## Nb2ReS2Se4 (space group P3m1)
r²SCAN+rVV10+SOC results
magnetic moment: 0.11 μ_B/atom

## NiSn (space group P63/mmc), on the lattice of PtSn
DFT (PBEsol) results
magnetic moment: 0.00 μ_B/atom

## ZrCo5 (space group F-43m)
r²SCAN+rVV10 results
magnetic moment: 1.27 μ_B/atom

## LaMnCoGe2 (space group I-4m2)
hybrid DFT (HSE06) results
magnetic moment: 1.20 μ_B/atom